Pca2₁ Hf0.75Zr0.25O2 with 6.25% Ca on cation sites, compensated by vacancies on 3.12% of O sites, 0 GPa, Hf23Zr7Ca2O62 quasirandom supercell, single configuration; r²SCAN+rVV10; density: 8.973 g/cm³; effective polar optical phonon frequency: 304 1/cm
Al(MeCp)(CH3) adsorbed on Al-terminated D023-ZrAl3(110); optB88-vdW//rev-vdW-DF2 (remark: the same calculation in rev-vdW-DF2 missed its lab check; some starts fell apart, so it may be short-lived); reaction energy of formation from solid aluminum, gaseous CH4 and gaseous H2: 5.54 eV
abstraction Al(C2H5)3(g) + F(g) → Al(C2H4)(C2H5)2(g) + HF(g); r²SCAN-D4//ωB97X-D3(BJ); Δ_rH(298 K): -215.4 kJ/mol
Sn monomer on bare GaN(10-10); transition-state theory on rev-vdW-DF2 with r²SCAN+rVV10's prefactor (remark: the same calculation in r2SCAN+rVV10 missed its lab check on barriers; assumes that the spin changes freely along the path); hopping rate per path in the easiest direction at 25 °C: 870000 s⁻¹; hopping rate per path in the easiest direction at 100 °C: 1.7e+07 s⁻¹; hopping rate per path in the easiest direction at 250 °C: 5e+08 s⁻¹; hopping rate per path in the easiest direction at 400 °C: 3.3e+09 s⁻¹
β-silicon nitride, V(Si)-H(i), total spin moment of 1 μB in the 0 charge state and 0 μB in the -1 charge state; r2SCAN (remark: such energies were too low in their lab check); classical (Franck-Condon) emission energy for radiative electron capture at charge 0: 3.68 eV; E_opt (vertical), hole photoionization to the valence band from charge 0: 1.31 eV
freestanding (210)-oriented antipolar Pbca HfO2 thin film with a thickness of 3 cation layers, indices defined for lattice constants 10.0, 5.2, 5.0 Å, nothing adsorbed; HSE06 on r²SCAN+rVV10 geometries (remark: not checked against measurements; it may have no barrier to the lower form; only metastable; the k-mesh can miss a band edge); higher-vacuum-level-side electron affinity: 2.03 eV
the gas-phase dissociative ionization e⁻ + Pd(OH)(dmap) → Pd(OH)⁺ + dmap + 2 e⁻, dmap: 1-dimethylamino-2-propoxo; PBE0-D3(BJ)//ωB97X-D3(BJ) (remark: not checked against measurements; the double hybrid and the other functionals disagree); 0 K thermochemical limit for the reaction: 11.78 eV
oxidation of SiH(SiH3)F-SiH3 (a cluster analogue of silicon) at its Si-Si linkage by H2O2 plus HCl in aqueous media, 3 additional explicit water molecules, 1 M preassociated etchant, stepwise oxidation; DLPNO-CCSD(T)/CBS//B3LYP-D4 plus ωB97M-V/SMD solvation (remark: this method missed its lab check; in ωB97M-V/SMD it lies below a neighboring minimum, so is no barrier from that side); ΔG_TS1 referenced to the separate reactants (Si–O bond making and H transfer, T = 25 °C): 70.6 kJ/mol
α-quartz SiO2 (P3221), Au on Si's site, in its lowest form at each charge; HSE06 (remark: not checked against measurements); charge-state transition level (1−/0) referenced to the VBM: 2.13 eV
an extra Zn atom in amorphous Ti38B25N37, relaxed from the largest voids, mean over sites; RPBE on r²SCAN geometries (remark: not checked against measurements; a learned potential made the glass); E_sol vs. bulk Zn: 1.43 eV
amorphous In-Ga-Zn oxide (In:Ga:Zn = 3:2:1), Zn atom (bonded to 4 O at 1.90 to 2.12 Å), defect-free, quenched sample 4; r2SCAN (remark: such values missed their lab check; a learned potential made the glass); ⁶⁷Zn quadrupole coupling constant (C_Q): 26.4 MHz; electric field gradient asymmetry parameter: 0.78
rhombohedral BTO, Ru(Ba), μ_i = μ_i(pure element) for every species; HSE06 (remark: a hybrid suits this metal reservoir poorly; not checked against measurements); defect formation energy at the valence band maximum (q = -3): 18.24 eV
amorphous In-Ga oxide (In:Ga = 1:2), O atom (bonded to 1 In and 2 Ga; 3.59 Å from the defect) at interstitial H (charge -1; as a hydroxyl; nearest metals Ga at 2.3 Å, Ga at 2.4 Å, Ga at 2.6 Å, Ga at 3.0 Å and In at 3.3 Å); LAK on r²SCAN geometries (remark: such values missed their lab check; a learned potential made the glass; metals trap two of the electrons, and in HSE06 such forms are almost never as stable as charge +1); oxygen-17 quadrupolar coupling C_Q: 5.18 MHz
AlN (space group P63mc) doped with 1.3×10²¹ cm⁻³ As (2.78% of the N sublattice), periodic dopants in the neutral charge state, lattice vectors of the r2SCAN-relaxed undoped host, spin-orbit effects omitted; HSE06 on r²SCAN geometries (remark: not checked against measurements; the valence band edge is ill-defined); calculated mean energy of the second-lowest impurity band in the gap relative to the VBM: 1.03 eV; calculated bottom of the second-lowest impurity band in the gap above the valence band edge: 0.89 eV; calculated top of the next-to-lowest impurity band within the gap, referenced to the VBM: 1.20 eV; filling of the second-lowest impurity band in the gap: 100 %; As character of the second-lowest impurity band in the band gap: 38 %; share of the second-lowest impurity band in the gap residing on As's neighboring atoms: 14 %
In-Zn-O in the amorphous phase (In:Zn at. ratio 5:1), In atom (bonded to 6 O at 2.09 to 2.33 Å), pristine, quenched model 6; HSE06 on r²SCAN geometries (remark: such values missed their lab check, which had only other elements; a learned potential made the glass; the sign means little, as η is near 1); ¹¹⁵In C_Q: 188 MHz
tetragonal (P42/nmc) Hf0.75Zr0.25O2 with Ge on 3.12% of the cation sites, stress-free, one quasi-random Hf23Zr8GeO64 cell; r²SCAN+rVV10 (remark: this method missed its lab check); energy difference from the polar Pca2_1 phase, E − E(Pca2_1): 33.5 meV per formula unit
rutile germania (P42/mnm), V(Ge), total spin moment of 2 μB in the 0 charge state and 1 μB in the -1 charge state; HSE06 (remark: the same atoms are lower as another defect; such values missed their lab check); energy released on relaxing charge state 0 from the equilibrium geometry of charge state -1 to its own: 1.06 eV; Huang–Rhys factor in charge state 0, starting from the geometry of charge state -1: 23; ħω_eff, charge state q = 0, along the 0/-1 configuration coordinate: 38 meV; energy released on relaxing charge state -1 from the equilibrium geometry of charge state 0 to its own: 1.33 eV; Huang–Rhys factor in charge state -1, starting from the geometry of charge state 0: 28; ħω_eff, charge state q = -1, along the 0/-1 configuration coordinate: 42 meV
Hf(NEtMe)4 adsorbed on bare Si0.5Ge0.5(100), with buckled dimers (p(2×2)), intact molecule, surface coverage 0.41 nm^-2; r²SCAN+rVV10 (remark: this method missed its lab check; one random arrangement of the alloy); adsorption energy E_ads (negative = exothermic): -3.85 eV
Pca2₁ ZrO2 with 6.25% Ca on cation sites, compensated by vacancies on 3.12% of O sites, (001) film with ε_xx = ε_yy = 0% in the film plane, one Zr30Ca2O62 SQS supercell, homogeneous reversal via space group Pbcm, O atoms traversing the cation planes; r2SCAN (remark: the same calculation in r2SCAN+rVV10 missed its lab check; the polar phase is strongly distorted; real films switch at far lower fields); ideal coercive field from the steepest point of the switching energy profile, forward: 16.3 MV/cm; E_c (intrinsic, max. path slope, backward): 19.9 MV/cm
vapor-phase conversion of SiHCl3 and In(CH3)3 into SiCl3CH3 and InH(CH3)2 by exchange of ligands; PBE0-D3(BJ)//ωB97X-D3(BJ) (remark: not checked against measurements); enthalpic barrier at 298 K from infinitely separated reactants along the singlet reaction path: 78.8 kJ/mol
gas-phase proton-transfer reaction SiHCl3 + CH3CH2OH → SiCl3OCH2CH3 + H2; transition-state theory with Eckart tunneling on PBE0-D3(BJ)//ωB97X-D3(BJ) (remark: the same calculation in ωB97M-V missed its lab check on rates); log₁₀[k_∞(100 °C)/(cm³ molec⁻¹ s⁻¹)]: -28.9; log₁₀[k_∞(200 °C)/(cm³ molec⁻¹ s⁻¹)]: -26.1; log₁₀[k_∞(300 °C)/(cm³ molec⁻¹ s⁻¹)]: -24.2; log₁₀[k_∞(400 °C)/(cm³ molec⁻¹ s⁻¹)]: -22.8
AlH(CH3)Cl on Al-terminated NiAl(100); detailed balance with unit sticking on RPBE//rev-vdW-DF2 (remark: the same calculation in rev-vdW-DF2 missed its lab check on binding energies); base-10 logarithm of the desorption rate constant in s⁻¹ at 200 °C: -1.5; base-10 logarithm of the desorption rate constant in s⁻¹ at 300 °C: 1.8; base-10 logarithm of the desorption rate constant in s⁻¹ at 400 °C: 4.0
amorphous form of HfF4, top Hf atom (originally bonded to 6 F) carrying 4 NMe2 (the surface has 4 F fewer), surface unit cell of 1.39 nm²; r²SCAN+rVV10 (remark: a state may be metastable; one site of one small amorphous model); Bader partial charge on the hafnium atom: 2.56 e; combined Bader charge of the ligands: -2.14 e; outward atomic displacement of Hf: 2.93 Å; minimum Hf-surface bond length: 2.27 Å; number of unbroken bonds between the Hf atom and the surface: 1
an O vacancy with 2 N in place of 2 O beside it near the interface of Al2O3 on GaN(0001), 0.8 Å into the amorphous Al2O3 from interface 1, the Ga face, (0001), of GaN against Al2O3; r2SCAN (remark: one site in one model; the glass itself may hold the carrier; involves a charge at which two N have bonded as N2 or its anion; the defect moves or rebonds away from this site; includes a wider rearrangement of the stack; the same calculation in HSE06 missed its lab check); +4/+3 CTL relative to the GaN VBM: 0.46 eV; +3/0 CTL relative to the GaN VBM: 0.55 eV